zinc-blende AsGa (F-43m), substitutional carbon on the arsenic site (C_As), tetrahedral Td center with net charge -1 by r²SCAN → average C–Ga bond length (4 bonds of the defect C, 64-site supercell, single k-point) 2.056 Å, net integrated spin magnetization 0 μB